Calculated properties

LAK gives Al on Ti's site in a stack of amorphous HfO2 between Ti3AlC(001) electrodes (in the electrode's outer plane at interface 1, at a site bonded to 4 Al + 1 C + 1 O, 7.2×10¹³ per cm²) (remark: one site in one model; not checked against measurements) a formation energy at the electrode's Fermi level (against fcc Al and hcp Ti) of 0.90 eV.
HSE06 predicts that O_N in an amorphous-Al$_2$O$_3$ stack between TiN(001) electrodes carrying 5.2×10¹⁴ additional O per cm² (at interface 1 in the electrode's terminating plane, bound to 5 Ti, defect density 8.6×10¹³ per cm²) (remark: one site in one model; not checked against measurements) has a formation energy at the electrode's Fermi level (against O2 molecules and N2 molecules) of -2.36 eV.
HSE06 gives Al substituting for N in a TiN(001)/monoclinic HfO$_2$(010)/TiN(001) stack (2.4 Å from the electrode surface plane at interface 1, coordinated by 5 Ti, 9.4×10¹³ cm⁻²) (remark: one site in one model; the defect moves or rebonds away from this site; a hybrid's energy for a metal is a doubtful reference; not checked against measurements) a formation energy at the electrode's Fermi level (against fcc Al and N2 molecules) of 3.08 eV.
HSE06 gives H on O's site in a stack of orthorhombic Hf0.5Zr0.5O2 between W(001) electrodes with 6.0 more O per nm² (1.2 Å from the electrode's outer plane at interface 1, at a site bonded to 1 W + 2 Zr, 7.5×10¹³ per cm²) (remark: one site in one model; the defect moves or rebonds away from this site; includes another atom's leaving its site; includes a wider rearrangement of the stack; not checked against measurements) a formation energy at the electrode's Fermi level (against H2 molecules and O2 molecules) of 3.22 eV.
r²SCAN gives an oxygen vacancy in an O-rich Mo(110)/a-Al$_2$O$_3$/Mo(110) stack (6.2 additional O per nm²) (within the amorphous Al$_2$O$_3$ layer, d = 8.2 Å from the electrode's outermost plane, interface 1, 3 Al neighbours, 8.9×10¹³ cm^-2) (remark: one site in one model; only metastable here; not checked against measurements) a formation energy at the electrode's Fermi level (against O2 molecules) of 6.88 eV, a scavenging energy to move this site's O into the electrode (negative if favourable) (between the electrode's inner atoms) of 5.75 eV and an energy to move this site's O to the nearer interface (negative if favourable) of 2.11 eV.
r²SCAN gives H interstitial in a TiN(001)/monoclinic ZrO$_2$(010)/TiN(001) stack containing 5.5 additional O per nm² (in the electrode, 3.3 Å from interface 1, 9.2×10¹³ cm⁻²) (remark: one site in one model; only metastable here; not checked against measurements) a formation energy at the electrode's Fermi level (against H2 molecules) of 2.21 eV.
HSE06 predicts that N on O's site in a stack of amorphous HfO2 between W(110) electrodes (1.1 Å from the electrode's outer plane at interface 1, at a site bonded to 1 Hf + 3 W, 8.8×10¹³ per cm²) (remark: one site in one model; not checked against measurements) has a formation energy at the electrode's Fermi level (against N2 molecules and O2 molecules) of 1.73 eV.
r²SCAN predicts that an oxygen vacancy in a stack of (001)-oriented monoclinic HfO$_2$ between two TaN(001) electrodes (site in the monoclinic-phase HfO$_2$ film with 3 Hf bonds, 8.9 Å from the electrode's outermost plane at interface 2, 7.5×10¹³ cm⁻²) (remark: one site in one model; not checked against measurements) has a formation energy at the electrode's Fermi level (against O2 molecules) of 6.76 eV, a scavenging energy to move this site's O into the electrode (negative if favourable) (between the electrode's inner atoms) of 4.46 eV, a scavenging energy to move this site's O into the electrode (negative if favourable) (in a vacancy of N that the electrode already has) of 4.05 eV and an energy to move this site's O to the nearer interface (negative if favourable) of 0.78 eV.
HSE06 gives F interstitial in a metal–insulator–metal stack of amorphous Al$_2$O$_3$ with Ru(0001) electrodes (separation of 2.2 Å from the electrode's top atomic plane facing interface 1, areal concentration 10.5×10¹³ cm⁻²) (remark: one site in one model; run without spin; not checked against measurements) a formation energy at the electrode's Fermi level (against F2 molecules) of -3.39 eV.
r²SCAN predicts that an oxygen vacancy in an O-rich W(110)/a-SiO$_2$/W(110) stack (1.8 additional O per nm²) (within the amorphous SiO$_2$ layer, d = 3.8 Å from the electrode's outermost plane, interface 2, 2 Si neighbours, 8.8×10¹³ cm^-2) (remark: one site in one model; includes a wider rearrangement of the stack; not checked against measurements) has a formation energy at the electrode's Fermi level (against O2 molecules) of 5.61 eV, a scavenging energy to move this site's O into the electrode (negative if favourable) (between the electrode's inner atoms) of 6.02 eV and an energy to move this site's O to the nearer interface (negative if favourable) of 1.49 eV.
r²SCAN predicts that H on the O site of o-Hf$_{0.5}$Zr$_{0.5}$O$_2$ sandwiched between TiN(111) electrodes having 5.6 more O per nm² (d = 1.2 Å from the electrode's outermost plane, interface 2, 3 Ti + 1 Zr coordination, 6.3×10¹³ cm^-2) (remark: one site in one model; not checked against measurements) has a formation energy at the electrode's Fermi level (against H2 molecules and O2 molecules) of 5.24 eV.
HSE06 predicts that Cl on O's site in a stack of amorphous SiO2 between Ru(0001) electrodes with 1.1 more O per nm² (9.8 Å from the electrode's outer plane at interface 2, in the amorphous SiO2, at a site bonded to 2 Si, 10.5×10¹³ per cm²) (remark: one site in one model; the defect moves or rebonds away from this site; a lone defect's would differ; run without spin; not checked against measurements) has a formation energy at the electrode's Fermi level (against Cl2 molecules and O2 molecules) of 5.39 eV.